DFT results

formula  space group  system  theory  thermopower at 600 K for a doping level of 1e+18 cm⁻³ [uV/K]  thermopower at 600 K for a doping level of 1e+19 cm⁻³ [uV/K]  thermopower at 600 K for a doping level of 1e+20 cm⁻³ [uV/K]
Cu3AsO4  I-42m, tetragonal  n-type carriers  HSE06 + spin-orbit coupling  -282  -231  -87